{"compound": "Al6CuNi5", "space_group": "Cmmm, no. 65", "method": "DFT (PBEsol)", "enthalpy of formation [eV/atom]": -0.61}
{"compound": "β-Ge3N4", "space_group": "P63/m", "method": "RPBE", "remark": "doubtful: it includes the strain energy of another functional's geometry", "enthalpy of formation [eV/atom]": 0.18, "measured": "Ge3N4 (phase not stated): formation enthalpy -63 kJ/mol"}
{"compound": "Li5Na3Se4", "space_group": "P-43m, no. 215", "method": "r²SCAN+D3(BJ)", "enthalpy of formation [eV/atom]": -1.34}
{"compound": "Sn3PbC2Ge2", "space_group": "R3m", "method": "PET-MAD-S 1.6 (machine-learned potential)", "enthalpy of formation [eV/atom]": 0.74}
{"compound": "Ba4Si7Ge", "space_group": "C2, no. 5", "method": "PET-OMat-S (machine-learned potential)", "enthalpy of formation [eV/atom]": -0.34}
{"compound": "VInO3", "space_group": "R-3, no. 148", "method": "DFT (PBEsol)", "enthalpy of formation [eV/atom]": -1.76}
{"compound": "InSbSTe2", "space_group": "R3m", "system": "sheet, 1 layer", "method": "r²SCAN+D3(BJ)", "enthalpy of formation [eV/atom]": -0.27}
{"compound": "Ta2AsP", "space_group": "Imm2", "method": "MACE-MPA-0 (machine-learned potential)", "enthalpy of formation [eV/atom]": -0.68}
{"compound": "PbSnI6", "space_group": "R3", "system": "sheet, 1 layer", "method": "r²SCAN+rVV10", "remark": "doubtful: it includes the strain energy of another functional's geometry", "enthalpy of formation [eV/atom]": -0.72}
{"compound": "HfZr2TiS6O2", "space_group": "C2", "method": "DFT (PBE)", "remark": "doubtful: it includes the strain energy of another functional's geometry", "enthalpy of formation [eV/atom]": -1.68}
{"compound": "BaSrSbVO6", "space_group": "Pm, no. 6", "method": "DFT (PBEsol)", "enthalpy of formation [eV/atom]": -2.31}
{"compound": "sulvanite-type Cu3TaS4", "space_group": "P-43m", "method": "DFT (LDA)", "remark": "doubtful: it includes the strain energy of another functional's geometry", "enthalpy of formation [eV/atom]": -0.65}
{"compound": "V2LuYO8", "space_group": "I-4, no. 82", "method": "DFT (PBE)", "enthalpy of formation [eV/atom]": -2.99}
{"compound": "SnPbGe2Si2", "space_group": "Cm", "method": "DFT (r2SCAN)", "enthalpy of formation [eV/atom]": 0.17}
{"compound": "SnAlSrH", "space_group": "P3m1, no. 156", "method": "DFT (PBEsol)", "enthalpy of formation [eV/atom]": -0.49}
{"compound": "PbSnCs2Cl3Br3", "space_group": "Pm, no. 6", "method": "DFT (LDA)", "remark": "doubtful: it includes the strain energy of another functional's geometry", "enthalpy of formation [eV/atom]": -1.55}
{"compound": "SnTaTe4", "space_group": "P2/m, no. 10", "system": "sheet, 1L", "method": "PET-OMAD-S (machine-learned potential)", "remark": "doubtful: it includes the strain energy of another functional's geometry", "enthalpy of formation [eV/atom]": -0.17}
{"compound": "ZnAl2P2I2", "space_group": "Fmm2", "system": "sheet, 1 layer", "method": "DFT (LDA)", "remark": "doubtful: it includes the strain energy of another functional's geometry", "enthalpy of formation [eV/atom]": -0.36}
{"compound": "Ga3AsP2", "space_group": "Cc", "method": "r²SCAN+rVV10", "enthalpy of formation [eV/atom]": -0.49}
{"compound": "ZrSiC2", "space_group": "R3m, no. 160", "method": "PET-OMAD-S (machine-learned potential)", "enthalpy of formation [eV/atom]": 0.04}
{"compound": "LaSi2TaO8", "space_group": "I-4m2, no. 119", "method": "DFT (PBE)", "remark": "doubtful: it includes the strain energy of another functional's geometry", "enthalpy of formation [eV/atom]": -2.84}
{"compound": "Ca2Sb", "space_group": "I4/mmm, no. 139", "method": "PET-OMat-S (machine-learned potential)", "enthalpy of formation [eV/atom]": -0.87}
{"compound": "IrRu", "space_group": "P4/mmm, no. 123", "method": "PET-OMat-S (machine-learned potential)", "enthalpy of formation [eV/atom]": -0.02}
{"compound": "GaAl3N3P", "space_group": "P3m1", "method": "DFT (PBEsol)", "remark": "doubtful: it includes the strain energy of another functional's geometry", "enthalpy of formation [eV/atom]": -0.95}